DFT results

| compound | space group | method | formation energy [eV/atom] |
|---|---|---|---|
| C19H11NO2 | Pc | r²SCAN+rVV10 | -0.01 |